[r2SCAN meta-GGA] In-Ga-Zn oxide (amorphous, 1:3:2 metal atomic ratio), Ga atom (bonded to 5 O; to 4 O without the defect; 2.48 Å from the defect) at interstitial H (charge -1; as a hydroxyl; nearest metals Ga at 2.4 Å, Ga at 2.5 Å, Zn at 2.6 Å, Zn at 2.7 Å and In at 2.8 Å) (remark: such values missed their lab check; a learned potential made the glass; metals trap two of the electrons, and in HSE06 such forms are almost never as stable as charge +1): ⁷¹Ga QCC (C_Q) = 20.4 MHz, asymmetry η_Q of the quadrupole coupling tensor = 0.07
[HSE06 on r2SCAN geometries] In-Ga-Zn oxide (amorphous, 2:1:1 metal atomic ratio), Ga atom (bonded to 4 O at 1.80 to 1.96 Å), quenched, defect-free, sample ID 2 (remark: such values missed their lab check; a learned potential made the glass): ⁷¹Ga QCC (C_Q) = 22.1 MHz
[LAK on r2SCAN geometries] amorphous InGaZnO4 of low density (4.75 g/cm³), Ga atom (bonded to 4 O at 1.79 to 1.86 Å), defect-free, quenched sample 7 (remark: such values missed their lab check; a learned potential made the glass): ⁷¹Ga QCC (C_Q) = -9.1 MHz
[r2SCAN meta-GGA] amorphous In-Ga-Zn oxide (In:Ga:Zn = 4:2:3), Ga atom (bonded to 4 O; 3.92 Å from the defect) at an O vacancy (charge 0; the missing O was bonded to 3 In; nearest metals In at 1.6 Å, In at 2.0 Å, In at 2.2 Å, Ga at 3.0 Å and Zn at 3.2 Å) (remark: such values missed their lab check; a learned potential made the glass): ⁷¹Ga QCC (C_Q) = 22.9 MHz, asymmetry η_Q of the quadrupole coupling tensor = 0.25